non-crystalline InGaZnO4, O atom (bonded to 2 In and 1 Ga; 2.57 Å from the defect) at interstitial H (charge -1; as H on metal; nearest metals In at 1.9 Å, In at 2.0 Å, Ga at 3.2 Å, Ga at 3.3 Å and Ga at 3.4 Å) by r2SCAN (remark: not checked against measurements; a learned potential made the glass; usually not the lowest form at this charge; includes a lasting rearrangement of the glass; without the cell's charged background, about 0.2 eV higher per unit of positive charge; with the core hole its sign may differ) → initial-state contribution to the O 1s binding energy shift from the average over O atoms in the defect-free film -0.47 eV, initial-state O 1s core-level binding energy shift relative to the same atom in the defect-free structure -0.28 eV
amorphous In-Ga-Zn oxide (In:Ga:Zn = 2:2:1), O atom (bonded to 1 In, 1 Ga and 1 Zn; to 2 Ga and 1 Zn without the defect; 2.74 Å from the defect) at interstitial H (charge -1; as H on metal; nearest metals Ga at 1.6 Å, Ga at 2.4 Å, Zn at 2.5 Å, Zn at 3.0 Å and In at 3.5 Å) by r2SCAN (remark: not checked against measurements; a learned potential made the glass; usually not the lowest form at this charge; includes a lasting rearrangement of the glass; without the cell's charged background, about 0.2 eV higher per unit of positive charge; with the core hole its sign may differ) → initial-state contribution to the O 1s binding energy shift from the average over O atoms in the defect-free film -0.29 eV, initial-state O 1s core-level binding energy shift relative to the same atom in the defect-free structure -0.69 eV